| formula | space group | functional | remark | result |
|---|---|---|---|---|
| Cs<sub>2</sub>YbCl<sub>4</sub> | I4/mmm | r2SCAN | - | average volume per atom 36 Å³/atom |
| YInN<sub>2</sub> | I4<sub>1</sub>/amd | r2SCAN+rVV10 | doubtful: it includes the strain energy of another functional's geometry | enthalpy of formation -1.1 eV atom⁻¹ |
| SrCdIn<sub>2</sub>Ge | I4mm | SevenNet-l3i5 (machine-learned potential) | doubtful: it relaxed to a cell whose proportions differ from the given one's by over 8% | elastic stiffness coefficient c<sub>44</sub> 4.13 GPa; ν<sub>VRH</sub> 0.418; polycrystalline longitudinal sound velocity 2.606 km/s; S-wave velocity of the polycrystalline material 0.979 km/s; θ<sub>D</sub> from the mean sound velocity 109.7 K |
| Sc<sub>2</sub>Ni<sub>2</sub>Ge | Immm | r2SCAN | without LO-TO splitting | highest optical phonon frequency at Γ 272 1/cm |
| Ti3TaN2 | Imm2 | PBEsol | - | softest optical mode frequency at q = 0 (negative if unstable) 163.6 1/cm |
| In<sub>3</sub>SbS<sub>2</sub> | Fmmm | PBEsol | - | calculated bandgap 0.0 eV |
| CrAu2Pd | P4/mmm | r2SCAN | - | density ρ 14.17 g/cm³; average nearest-neighbour interatomic distance 2.837 angstrom; cell parameter a 4.013 angstrom; lattice parameter c 4.019 angstrom; average Au-site bond length (12 nearest neighbors) 2.839 angstrom |
| BaMg<sub>2</sub>Pt | R3m | MS-PBEl | - | calculated bandgap 0.0 eV |